First-principles data

1. rutile GeO2 [P42/mnm], Se substituting for Ge, 1 in 16: DFT (r2SCAN) substitution energy E_sub 5.42 eV
2. CaBi₂HfO₆ (calcium bismuth hafnium oxide) [R3], point defect Ge_Bi (site 2 of 2), on 1 of 6 sublattice sites: DFT (PBEsol) substitution energy E_sub 1.11 eV